Simulation summary

* a-SiO2 substrate with 4.1 Si-CH3 sites per square nanometre, reaction Ru(PhEt)(Et-chd) → Ru(PhEt)* + Et-chd (Ru(PhEt)(Et-chd) = (1-ethyl-1,4-cyclohexadiene)(ethylbenzene)ruthenium), 1.45 nm² periodic slab, gas held at 10 Pa: transition-state theory on optB88-vdW//r²SCAN+rVV10 (remark: r2SCAN+rVV10 missed its lab check on sticking probabilities; a lower path may exist; an upper limit; from a constrained structure, not a true saddle; may include the release of crowding strain; one patch of a glass that a learned potential made; the slab may have a lower form; with estimated vibrations) Arrhenius activation energy of the reaction from the adsorbed state (250 °C) 2.84 eV, log10 of the rate constant of the reaction from the adsorbed state in s⁻¹ (250 °C) -16.9, log10 of the reaction probability per collision (250 °C) -26.6
* clean W(110), reaction AlCl3 → AlCl2* + Cl* at a full inhibitor layer of aniline (bound by aniline → C6H6N* + ½ H2; 2.7 per nm²), less one molecule per cell,, 1.48 nm² periodic slab, gas held at 10 Pa: transition-state theory on r²SCAN+rVV10 (remark: not checked against measurements; with estimated vibrations) Arrhenius activation energy of the reaction from the adsorbed state (250 °C) 0.16 eV, log10 of the prefactor of the reaction from the adsorbed state in s⁻¹ (250 °C) 13.1, log10 of the rate constant of the reaction from the adsorbed state in s⁻¹ (250 °C) 11.6, log10 of the reverse rate constant in s⁻¹ (250 °C) 11.2, log10 of the forward rate per site in s⁻¹, ignoring the reverse reaction (250 °C) 4.3
* a-HfO2 with a surface OH coverage of 6.7 per nm², reaction [C3H7O]* + Hf(NMe2)4 → NMe2* + [C3H7O]Hf(NMe2)3 (Hf(NMe2)4 = tetrakis(dimethylamido)hafnium) at a full inhibitor layer of isopropanol (bound by iPrOH + OH* → C3H7O* + H2O; 5.0 per nm²), 1.19 nm² periodic slab, gas held at 10 Pa: transition-state theory on optB88-vdW//r²SCAN+rVV10 (remark: not checked against measurements; from a constrained structure, not a true saddle; one patch of a glass that a learned potential made; the top may be a constrained point on the way into the layer; with estimated vibrations) Arrhenius activation energy of the reaction from the adsorbed state (250 °C) 2.67 eV, log10 of the rate constant of the reaction from the adsorbed state in s⁻¹ (250 °C) -18.2, log10 of the reverse rate constant in s⁻¹ (250 °C) -5.2, log10 of the reaction probability per collision (250 °C) -28.8
* pristine TiN(100), reaction AlH3(NMe3) → AlH3* + NMe3* (AlH3(NMe3) = trihydrido(trimethylamine)aluminium), 1.16 nm² periodic slab, gas held at 10 Pa: transition-state theory on rev-vdW-DF2//r²SCAN+rVV10 (remark: this method missed its lab check on sticking probabilities; a lower path may exist; its electronic state is in doubt; the saddle may be that of another motion) Arrhenius activation energy of the reaction from the adsorbed state (250 °C) 0.52 eV, log10 of the rate constant of the reaction from the adsorbed state in s⁻¹ (250 °C) 8.9, log10 of the reverse rate constant in s⁻¹ (250 °C) 7.2, log10 of the forward rate per site in s⁻¹, ignoring the reverse reaction (250 °C) 4.4
* clean Ru(0001), reaction C5H9O2* + H2O → tBuCOOH + OH* at a full inhibitor layer of pivalic acid (bound by tBuCOOH → C5H9O2* + ½ H2; 3.8 per nm²), 1.57 nm² periodic slab, gas held at 10 Pa: transition-state theory on optB88-vdW//r²SCAN+rVV10 (remark: r2SCAN+rVV10 missed its lab check on layers' densities and losses; with estimated vibrations) Arrhenius activation energy of the reaction from the adsorbed state (250 °C) 0.71 eV, log10 of the rate constant of the reaction from the adsorbed state in s⁻¹ (250 °C) 6.1, Arrhenius activation energy of desorption of the gaseous product (250 °C) 1.08 eV, log10 of the rate constant of desorption of the gaseous product in s⁻¹ (250 °C) 9.1, log10 of the reaction probability per collision (250 °C) -7.4
* bare Cu(111), reaction RuO4 → RuO3* + O* at a full inhibitor layer of butyl(dimethylamino)dimethylsilane (bound by SiMe2(nBu)(NMe2) → SiC8H20N* + ½ H2; 1.3 per nm²), less one molecule per cell,, 1.48 nm² cell, gas at 10 Pa: transition-state theory on optB88-vdW//r²SCAN+rVV10 (remark: not checked against measurements; with estimated vibrations) Arrhenius activation energy of the reaction from the adsorbed state (250 °C) 0.82 eV, log10 of the rate constant of the reaction from the adsorbed state in s⁻¹ (250 °C) 5.3, log10 of the reverse rate constant in s⁻¹ (250 °C) 9.0, log10 of the forward rate per site in s⁻¹, ignoring the reverse reaction (250 °C) 4.2
* amorphous Si3N4 film surface with NH2 and NH site densities of 4.3 and 4.3 nm⁻², respectively, reaction N-H* + HfCl4 → N-HfCl3* + HCl at a full inhibitor layer of phenol (bound by phenol → C6H5O* + H*; 1.7 per nm²), less one molecule per cell,, 1.16 nm² periodic slab, gas held at 10 Pa: transition-state theory on r²SCAN+rVV10 (remark: not checked against measurements; its edge-sharing tetrahedra may be unusually reactive; one patch of a glass that a learned potential made; the slab has a lower form; with estimated vibrations) Arrhenius activation energy of the reaction from the adsorbed state (250 °C) 0.34 eV, log10 of the prefactor of the reaction from the adsorbed state in s⁻¹ (250 °C) 13.1, log10 of the rate constant of the reaction from the adsorbed state in s⁻¹ (250 °C) 9.8, log10 of the reaction probability per collision (250 °C) 0.0
* bare TiSi2 (C54) (001), reaction C4H7O* + H2O → butanal + OH* at a full inhibitor layer of butanal (bound by butanal → C4H7O* + H*; 3.8 per nm²), 1.57 nm² periodic slab, gas held at 10 Pa: transition-state theory on rev-vdW-DF2//r²SCAN+rVV10 (remark: r2SCAN+rVV10 missed its lab check on layers' densities and losses; the saddle covers only part of the step; the slab has a lower form) Arrhenius activation energy of the reaction from the adsorbed state (250 °C) 0.04 eV, log10 of the rate constant of the reaction from the adsorbed state in s⁻¹ (250 °C) 10.6, log10 of the reverse rate constant in s⁻¹ (250 °C) 6.3, log10 of the reaction probability per collision (250 °C) -0.7
* monoclinic ZrO2(-111), hydroxylated (4.5 bridging OH per nm²), reaction O-H* + Mo(cht)(CO)3 → O-Mo(CO)3(cht·H)* (Mo(cht)(CO)3 = tricarbonyl(cycloheptatriene)molybdenum), 1.33 nm² periodic slab, gas held at 10 Pa: transition-state theory on rev-vdW-DF2//r²SCAN+rVV10 (remark: this method missed its lab check on sticking probabilities; a lower, reacted state exists; includes a rearrangement of the surface) Arrhenius activation energy of the reaction from the adsorbed state (250 °C) 0.54 eV, log10 of the rate constant of the reaction from the adsorbed state in s⁻¹ (250 °C) 7.0, log10 of the forward rate per site in s⁻¹, ignoring the reverse reaction (250 °C) -0.2
* a-Al2O3 with a surface OH coverage of 7.2 per nm², reaction O-H* + MoCl5 → O-MoCl4* + HCl at a full inhibitor layer of (dimethylamino)dimethyl(3,3,3-trifluoropropyl)silane (bound by SiMe2(C2H4CF3)(NMe2) + H* → SiC5H10F3* + C2H7N; 1.8 per nm²), 1.11 nm² periodic slab, gas held at 10 Pa: transition-state theory on rev-vdW-DF2//r²SCAN+rVV10 (remark: not checked against measurements; an unconfirmed saddle; one patch of a glass that a learned potential made; the slab has a lower form; with estimated vibrations) Arrhenius activation energy of the reaction from the adsorbed state (400 °C) 1.16 eV, log10 of the rate constant of the reaction from the adsorbed state in s⁻¹ (400 °C) 5.1, log10 of the reverse rate constant in s⁻¹ (400 °C) 6.2, log10 of the reaction probability per collision (400 °C) -10.6
* Mo(110), with half a layer of O in threefold hollows (2×1), reaction Ru(tmm)(CO)3 → RuC6H6O2* + CO* (Ru(tmm)(CO)3 = tricarbonyl(trimethylenemethane)ruthenium) at a full inhibitor layer of butanethiol (bound by BuSH → C4H9S* + ½ H2; 5.0 per nm²), less one molecule per cell,, 1.82 nm² cell, gas at 10 Pa: transition-state theory on optB88-vdW//r²SCAN+rVV10 (remark: not checked against measurements; a higher saddle may lie on the way; an unconfirmed saddle; the reference layer relaxed to a lower form; with estimated vibrations) Arrhenius activation energy of the reaction from the adsorbed state (250 °C) 2.25 eV, log10 of the rate constant of the reaction from the adsorbed state in s⁻¹ (250 °C) -9.2, log10 of the reverse rate constant in s⁻¹ (250 °C) 3.5, log10 of the forward rate per site in s⁻¹, ignoring the reverse reaction (250 °C) -17.7